Computed values

At the r2SCAN meta-GGA level, the (10-10) facet of Ta4W5 (P-3m1) (slab thickness = 15.7 Å) shows a mean nearest-neighbor separation of 2.686 angstrom, a z_max − z_min of the slab's atomic positions of 14.21 angstrom and a shortest interatomic contact of 2.512 angstrom.
At the r2SCAN meta-GGA level, the (100) facet of YRuSn3 (I4mm) (slab thickness = 9.3 Å) shows a mean nearest-neighbor separation of 2.722 angstrom.
According to HSE06 hybrid DFT, the (001) surface of SnGeO4 (Pmmm) (9.8 Å film) has a mean nearest-neighbor separation of 1.929 angstrom, a z_max − z_min of the slab's atomic positions of 8.696 angstrom and a shortest interatomic contact of 1.828 angstrom.
At the DFT (PBEsol) level, a (110) film of Zr2NbIn (about 12 Å thick, with Al for the outermost In) shows a mean nearest-neighbor separation of 2.891 angstrom, a geometric thickness (center to center of the outermost atoms) of 9.895 angstrom and a nearest-neighbor distance between a substituted site and the rest of the film of 2.980 angstrom.
According to HSE06 hybrid DFT, the (010) surface of Pb3SSe2 (P21/m) (8.5 Å film) has a mean nearest-neighbor separation of 2.789 angstrom, a z_max − z_min of the slab's atomic positions of 6.548 angstrom and a shortest interatomic contact of 2.725 angstrom.
According to r2SCAN meta-GGA, the (110) facet of WNi2Cu (P4/mmm) (slab thickness = 3.8 Å) has a mean nearest-neighbor separation of 2.420 angstrom, a z_max − z_min of the slab's atomic positions of 1.836 angstrom and a shortest interatomic contact of 2.405 angstrom.
According to r2SCAN meta-GGA, the (001) surface of CaNi4Si2 (P42/mnm) (7.2 Å film) has a mean nearest-neighbor separation of 2.352 angstrom, a z_max − z_min of the slab's atomic positions of 6.094 angstrom and a shortest interatomic contact of 2.229 angstrom.
At the r2SCAN meta-GGA level, the (100) facet of Pt5Cu (C2/m) (slab thickness = 5.8 Å) shows a mean nearest-neighbor separation of 2.666 angstrom, a z_max − z_min of the slab's atomic positions of 3.697 angstrom and a shortest interatomic contact of 2.657 angstrom.